Q: What does r²SCANh give for LuVO$_3$ perovskite?
A: The ΔH$_f$ is -3.4 eV per atom.